Within LDA, α-NiS (space group P63/mmc) (-2.25% biaxial strain in the (0001) plane, other dimensions held) (remark: doubtful) is found to have an average Fermi velocity of 3.858 10⁵ m/s.

Within HSE06, Ni₅PdIn₂ (space group I4/mmm, No. 139) is found to have a calculated band gap Eg of 0.0 eV.